DFT results

crystal	functional	remark	result
gas-phase protolysis Ti(N(CH3)2)4 + (CH3)3CNH2 → Ti((CH3)3CNH)(N(CH3)2)3 + HN(CH3)2	PW6B95-D3(BJ)//ωB97X-D3(BJ)	the same calculation in ωB97M-V missed its lab check on transition metals' reaction enthalpies	ΔH_rxn at 298 K 1.4 kJ mol⁻¹
exchange reaction GeH4(g) + BCl3(g) → GeH3Cl(g) + BHCl2(g)	ωB97M-V//ωB97X-D3(BJ)	not checked against measurements	ΔH_rxn at 298 K 8.0 kJ mol⁻¹; reaction free energy ΔG at 100 °C and 1 bar -1.2 kJ mol⁻¹; reaction free energy ΔG at 200 °C and 1 bar -3.7 kJ mol⁻¹; reaction free energy ΔG at 300 °C and 1 bar -6.1 kJ mol⁻¹; reaction free energy ΔG at 400 °C and 1 bar -8.4 kJ mol⁻¹
exchange reaction TaCl5(g) + In(CH3)3(g) → Ta(CH3)Cl4(g) + In(CH3)2Cl(g)	PBE0-D3(BJ)//ωB97X-D3(BJ)	not checked against measurements	ΔH_rxn at 298 K -33.8 kJ mol⁻¹
the gas-phase ligand exchange RuOF4 + AlH(CH3)2 → RuH(O)F3 + Al(CH3)2F	ωB97M-V//ωB97X-D3(BJ)	not checked against measurements; a species has a lower, rearranged form	ΔH_rxn at 298 K -237.3 kJ mol⁻¹; reaction free energy ΔG at 100 °C and 1 bar -244.4 kJ mol⁻¹; reaction free energy ΔG at 200 °C and 1 bar -246.2 kJ mol⁻¹; reaction free energy ΔG at 300 °C and 1 bar -248.0 kJ mol⁻¹; reaction free energy ΔG at 400 °C and 1 bar -249.7 kJ mol⁻¹
gas-phase oxidative-addition pathway from RhCl3 + CH4 to RhH(CH3)Cl3	PBE0-D3(BJ)//ωB97X-D3(BJ)	the same calculation in ωB97M-V missed its lab check on transition metals' reaction enthalpies; a ground state's spin is unsure; a species has a lower, rearranged form; a species is a high-lying triplet, not what would really form	ΔH_rxn at 298 K 79.5 kJ mol⁻¹
exchange reaction AlH2Cl(g) + BH3(g) → AlH3(g) + BH2Cl(g)	r2SCAN-D4//ωB97X-D3(BJ)	not checked against measurements	ΔH_rxn at 298 K 64.0 kJ mol⁻¹
exchange reaction WOF4(g) + In(CH3)3(g) → WO(CH3)F3(g) + In(CH3)2F(g)	ωB97M-V//ωB97X-D3(BJ)	not checked against measurements	ΔH_rxn at 298 K 16.0 kJ mol⁻¹; reaction free energy ΔG at 100 °C and 1 bar 14.2 kJ mol⁻¹; reaction free energy ΔG at 200 °C and 1 bar 13.2 kJ mol⁻¹; reaction free energy ΔG at 300 °C and 1 bar 12.1 kJ mol⁻¹; reaction free energy ΔG at 400 °C and 1 bar 10.9 kJ mol⁻¹